Computed values

Hf3SiO (space group Cmcm); r²SCAN; density of states within about 0.2 eV of the Fermi energy 0.257 states/eV per atom
Ni2SiGe (space group Fm-3m), at 12 GPa; SCAN; density of states within about 0.2 eV of the Fermi energy 0.300 states/eV per atom; average Fermi velocity 6.891 10⁵ m/s
V5Se4 (vanadium selenide) (space group I4/m, tetragonal), +2.25% biaxial (001) strain at constant perpendicular cell length; MVS (remark: doubtful: the average over energy may be far from the value at the Fermi level itself, and can even change the other way); density of states within about 0.2 eV of the Fermi energy 0.760 states/eV per atom
Sc2InSe (scandium indium selenide) (space group R3m, rhombohedral); HSE06; density of states within about 0.2 eV of the Fermi energy 0.457 states/eV per atom; average Fermi velocity 4.509 10⁵ m/s
intermetallic TaPt (space group Pm-3m, cubic); HSE06; density of states within about 0.2 eV of the Fermi energy 1.075 states/eV per atom; average Fermi velocity 5.104 10⁵ m/s
intermetallic Mo2RuCo3 (space group R-3m, rhombohedral); WC; density of states within about 0.2 eV of the Fermi energy 1.516 states/eV per atom; spin polarization around the Fermi energy -23.23 %; highest spin magnetic moment among all atomic sites 0.905 μB
NbW2Mo4 (space group C2/m), at 8 GPa; r²SCAN; density of states within about 0.2 eV of the Fermi energy 0.447 states/eV per atom
ZrGa2-type TiAl2, strained +4.5% in shear between [001] and [010]; r²SCAN; density of states within about 0.2 eV of the Fermi energy 0.410 states/eV per atom; strain energy 10.81 meV per atom; shearing stress 4.922 GPa
Pt2Se3 (space group R-3m), -2% biaxial strain in the (0001) plane; GFN1-xTB (tight binding); density of states within about 0.2 eV of the Fermi energy 0.300 states/eV per atom
rutile VO2 (space group P42/mnm), +4.5% shear strain between [001] and [100]; r²SCAN+D3(BJ); density of states within about 0.2 eV of the Fermi energy 0.453 states/eV per atom; spin polarization around the Fermi energy 100 %; highest spin magnetic moment among all atomic sites 0.947 μB; strain energy 8.174 meV per atom; shearing stress 5.964 GPa
Ag2SnSbSe4 (space group P2/m, monoclinic); LDA (VWN); density of states within about 0.2 eV of the Fermi energy 0.228 states/eV per atom
SrNiMnGe2 (strontium nickel manganese germanide) (space group I-4m2, tetragonal), constrained to the SrPdMnGe2 lattice; SCAN; density of states within about 0.2 eV of the Fermi energy 0.416 states/eV per atom; spin polarization around the Fermi energy 35.87 %; highest spin magnetic moment among all atomic sites 3.466 μB
PdNiPtSi2 (palladium nickel platinum silicide) (space group Pmc2_1, orthorhombic), (100) plane strained biaxially by -1.2%; HSE06; density of states within about 0.2 eV of the Fermi energy 0.103 states/eV per atom; strain energy 2.187 meV per atom; average in-plane normal stress (+ tensile, − compressive) -2.252 GPa
Ba4Co2AuZn (space group P-6m2); GGA-PBEsol; density of states within about 0.2 eV of the Fermi energy 1.071 states/eV per atom; spin polarization around the Fermi energy -11.03 %; highest spin magnetic moment among all atomic sites 0.892 μB
intermetallic Ag2InBi3 (space group Amm2, orthorhombic), +1.5% biaxial (001) strain at constant perpendicular cell length; r²SCAN+rVV10; density of states within about 0.2 eV of the Fermi energy 0.404 states/eV per atom
Sc4AsS4 (space group C2/m, monoclinic); LDA; density of states within about 0.2 eV of the Fermi energy 0.239 states/eV per atom
intermetallic Zr2Rh4NiPd (space group Cmmm, orthorhombic); r²SCAN; density of states within about 0.2 eV of the Fermi energy 0.948 states/eV per atom
Fe3CoAl4 (space group P4/mmm); rMS-RPBEl; density of states within about 0.2 eV of the Fermi energy 0.794 states/eV per atom; spin polarization around the Fermi energy -68.26 %; highest spin magnetic moment among all atomic sites 0.826 μB
CdGeS2 (space group P4/mmm, tetragonal), constrained to the MgGeS2 lattice; r²SCAN; density of states within about 0.2 eV of the Fermi energy 0.054 states/eV per atom; GH 48.44 GPa; Hill Young's modulus EH 125.7 GPa; elastic stiffness constant C11 165.8 GPa; elastic stiffness constant C12 98.54 GPa; elastic stiffness constant C13 44.71 GPa
hcp Ru (space group P63/mmc); LDA; density of states within about 0.2 eV of the Fermi energy 0.769 states/eV per atom; average Fermi velocity 6.761 10⁵ m/s
Co3Cu7 (space group C2/m); WC; density of states within about 0.2 eV of the Fermi energy 0.975 states/eV per atom; spin polarization around the Fermi energy -66.64 %; highest spin magnetic moment among all atomic sites 1.554 μB
V2PdSi2 (space group P4/mbm), -0.75% biaxial strain in the (001) plane; GGA-PBEsol; density of states within about 0.2 eV of the Fermi energy 0.837 states/eV per atom; strain energy 1.414 meV per atom; average in-plane normal stress (+ tensile, − compressive) -2.159 GPa
intermetallic LiAl2 (space group Fm-3m, cubic); LDA; density of states within about 0.2 eV of the Fermi energy 0.360 states/eV per atom; average Fermi velocity 11.02 10⁵ m/s; GH 19.66 GPa; Hill Young's modulus EH 52.09 GPa; elastic stiffness constant C11 69.24 GPa; elastic stiffness constant C12 39.73 GPa
B19 Mg0.5Cd0.5; GGA-PBEsol; density of states within about 0.2 eV of the Fermi energy 0.290 states/eV per atom; average Fermi velocity 9.668 10⁵ m/s; GH 22.08 GPa; Hill Young's modulus EH 57.92 GPa; VRH Poisson's ratio 0.311; aggregate compressional wave velocity VP 3.814 km s⁻¹
HfZrTaS6 (hafnium zirconium tantalum sulfide) (space group P3m1, trigonal), under 2 GPa; TASK; density of states within about 0.2 eV of the Fermi energy 0.256 states/eV per atom
LiS8 (lithium sulfide) (space group Cm, monoclinic); v2-sregTM; density of states within about 0.2 eV of the Fermi energy 0.207 states/eV per atom
Sc2ZnAl (space group P4/mmm); r²SCAN; density of states within about 0.2 eV of the Fermi energy 0.586 states/eV per atom; average Fermi velocity 3.640 10⁵ m/s; GH 50.50 GPa; Hill Young's modulus EH 125.8 GPa; VRH Poisson's ratio 0.245; aggregate compressional wave velocity VP 6.105 km s⁻¹
intermetallic ZrIrNiSn (space group R3m, rhombohedral), [11-20] axis strained uniaxially by +1.2%; TASK; density of states within about 0.2 eV of the Fermi energy 0.685 states/eV per atom; average Fermi velocity 3.457 10⁵ m/s
V2InN (vanadium indium nitride) (space group P6_3/mmc, hexagonal); HSE06; density of states within about 0.2 eV of the Fermi energy 0.520 states/eV per atom
rutile iridium oxide; r²SCAN; density of states within about 0.2 eV of the Fermi energy 0.485 states/eV per atom
ordered Ta0.3Nb0.7 (space group C2/m, monoclinic), (010) plane strained biaxially by +0.5%; r²SCAN; density of states within about 0.2 eV of the Fermi energy 1.359 states/eV per atom; strain energy 0.563 meV per atom; average in-plane normal stress (+ tensile, − compressive) 0.966 GPa
intermetallic Pd7Pb (space group Fm-3m, cubic), under 8 GPa; LDA; density of states within about 0.2 eV of the Fermi energy 1.241 states/eV per atom